Simulation summary

At the r2SCAN on r2SCAN+rVV10 geometries level, a surface N atom (bonded to 3 Al, and to Zr of the adsorbate; 0.2 Å above the adsorbate-free surface's top heavy atom) beside reacted ZrCp(NMe2)3 (split into C9H17N2Zr (on Al and N) and C2H6N (on Al)) on bare, unpassivated (10-10) AlN (areal coverage of 0.59 per square nanometer) (remark: other products may be lower) shows a ground-state Bader charge of N of -2.21 e and a Q_Bader of N (final state, incl. core-hole charge) of -1.69 e.